crystal & space group & functional & remark & net magnetic moment [μB/atom] \\
\hline
tetragonal Ga5Tl3Te8 & P422 & DFT-r2SCAN & - & 0.00 \\
InAsTe3 & P21/m & r²SCAN+rVV10 & - & 0.00 \\
orthorhombic CuS2 & Pnnm & DFT-r2SCAN & - & 0.00 \\
Cu3(AsO4)2 & P-1 & r²SCAN+U & - & 0.00 \\
tetragonal TiLi4S4 & I-42m & DFT-r2SCAN & - & 0.00 \\
cubic Fe4NbZr & F-43m & DFT-r2SCAN & - & 1.26 \\
Sc9Al3N2 & P-3m1 & DFT-r2SCAN & the magnetic order is undecided & 0.13 \\
rhombohedral InCsI2 & R-3m & r²SCAN+rVV10 & - & 0.00 \\
monoclinic Bi2Te2O7 & C2/m & DFT-HSE06 & - & 0.00 \\
petedunnite (CaZnSi2O6) & C2/c & DFT-r2SCAN & - & 0.00 \\
TmZn3 & Pnma & DFT-r2SCAN & 4f moments left out & 0.00 \\
tetragonal Al2Ti3 & I4/mmm & DFT-r2SCAN & - & 0.00 \\
monoclinic ScSe3 & P21/m & optB86b-vdW & - & 0.00 \\
B2 BaS & - & DFT-r2SCAN & - & 0.00 \\
cubic La3SCl3 & Pm-3m & r²SCAN+rVV10 & - & 0.00 \\
tetragonal WZr2Si2 & P4/mbm & DFT-r2SCAN & - & 0.00 \\
langasite-type TaGa3Sr3Si2O14 & - & DFT-HSE06 & - & 0.00 \\
tetragonal GaZr4Ge7 & I-4m2 & DFT-r2SCAN & - & 0.00 \\
tetragonal Nb3Se2 & I4/mmm & optB86b-vdW & - & 0.00 \\
rhombohedral GaHgSbTe & R3m & HSE06+D3 & - & 0.00 \\
triclinic Cu2Pd3Li4 & P-1 & DFT-r2SCAN & - & 0.00 \\
orthorhombic Al5Pd2Ba & Immm & DFT-r2SCAN & - & 0.00 \\
tetragonal Sn12Th3Sm & P4/mmm & DFT-r2SCAN & 4f moments left out & 0.00 \\
cubic GaZnPt2 & Fm-3m & r²SCAN+rVV10 & - & 0.00 \\
ZnSnSbP & I212121 & r²SCAN+rVV10 & - & 0.00 \\
LuBiO2 & R-3m & DFT-r2SCAN & - & 0.00 \\
orthorhombic SiSe & Cmc21 & rev-vdW-DF2 & - & 0.00 \\
rhombohedral CdMgTeS & R3m & r²SCAN+rVV10 & - & 0.00 \\
orthorhombic Sn3Ti7H2 & Cmmm & DFT-r2SCAN & the magnetic order is undecided & 0.00 \\
rhombohedral Zr8C3N4 & R-3m & DFT-r2SCAN & - & 0.00 \\
chalcopyrite GaCuS2 & I-42d & HSE06+D3 & - & 0.00 \\
cubic MoNaK2F6 & Fm-3m & r²SCAN+U & the magnetic order is undecided & 0.30 \\